Computed values

According to r²SCAN+rVV10, a single Cu adatom on Cu(110) under 3% biaxial tensile strain (remark: this method missed its lab check on metal adatoms) has an Ead, free-atom reference (negative for exothermic adsorption) of -3.773 eV.
According to r²SCAN+rVV10, a single Cu atom adsorbed on W(110) precovered with a (2×1) half monolayer of O in threefold hollows (remark: this method missed its lab check on metal adatoms) has an Ead, free-atom reference (negative for exothermic adsorption) of -3.186 eV.